DFT results

Crystal & Symmetry & System & Method & Result \\
\hline
V6GaSi & Pm-3 & +3% biaxial strain in the (001) plane & PBE & net magnetic moment μ 0.00 Bohr magnetons per atom \\
tetragonal CdMg$_4$O$_5$ & I$\bar{4}$m2 & - & PBEsol & volume 12.7 Å³/atom \\